Calculated properties

| Crystal | System | Theory | Remark | Result |
|---|---|---|---|---|
| regular Si-Si bond with added OH near the interface of SiO2 on Si0.75Ge0.25(001) strained to Si | 1.6 Å into the Si0.75Ge0.25 from interface 1 | HSE06 | one site in one model | net spin polarization N↑ − N↓ in charge state +1 0.00 μ_B |
| short-circuited Mo(110)/Hf<sub>0.5</sub>Zr<sub>0.5</sub>O<sub>2</sub>(001)/Mo(110) capacitor with a polar Pca2_1 film | 8 cation planes thick, ordered alloy, bcc Mo strained to fit the film, abrupt single-domain model, polarization counted from cubic fluorite, with Sr in place of all the outermost cations and 1 O removed for each outermost cation at its top interface | LDA on r2SCAN+rVV10 geometries | not checked against measurements; such voltages were far off in lab checks, mostly with the wrong sign | (φ<sub>n</sub>^top − φ<sub>n</sub>^bottom)/e at zero displacement field 0.64 V |
| the gas-phase reaction Ru(cyclo[CHCHCHCHN])(EtCp) + SiF(OSiH3)3 → Ru(cyclo[CHCHCHCHN])F + Si(OSiH3)3(cyclo[C(CH2CH3)CHCHCHCH]) | second reactant: a molecular model of a fluoride; surface modeled: silica | transition-state theory with Eckart tunneling on r2SCAN-D4//ωB97X-D3(BJ) | not checked against measurements; in ωB97M-V at 300 °C it's limited by the products' separation, so only an upper bound | base-10 logarithm of the limiting high-pressure rate constant k<sub>∞</sub> in cm³ molecule⁻¹ s⁻¹ at 100 °C -62.5; base-10 logarithm of the limiting high-pressure rate constant k<sub>∞</sub> in cm³ molecule⁻¹ s⁻¹ at 200 °C -51.1; base-10 logarithm of the limiting high-pressure rate constant k<sub>∞</sub> in cm³ molecule⁻¹ s⁻¹ at 300 °C -43.7; base-10 logarithm of the limiting high-pressure rate constant k<sub>∞</sub> in cm³ molecule⁻¹ s⁻¹ at 400 °C -38.7 |
| reaction CH<sub>4</sub>* → CH<sub>3</sub>* + H* on Mo(321) precovered with 7.2 CH<sub>3</sub> per nm² | 1.11 nm² cell | harmonic transition-state theory on r2SCAN+rVV10//rev-vdW-DF2 | the same calculation in rev-vdW-DF2 missed its lab check on clean surfaces' barriers; the search may have missed a lower arrangement of the layer | lg(k<sub>fwd</sub>/s⁻¹) at 200 °C 1.4; lg(k<sub>fwd</sub>/s⁻¹) at 300 °C 2.9; lg(k<sub>fwd</sub>/s⁻¹) at 400 °C 4.0; log₁₀(k_−1/s⁻¹), reverse step, per site with θ = 1 for each reacting adsorbate, T = 300 °C -0.1; log10 of the probability of reaction per impinging gas molecule at 300 °C, provided the layer does not block it -8.2 |